Computed values

BaH4O2Br2 (C2/c), S substituting for O, 1 in 16 | DSH | theoretical maximum bandgap in the neighbourhood of the Fermi energy 7.253 eV | theoretical HOMO-LUMO energy gap ΔE$_{HL}$ 7.253 eV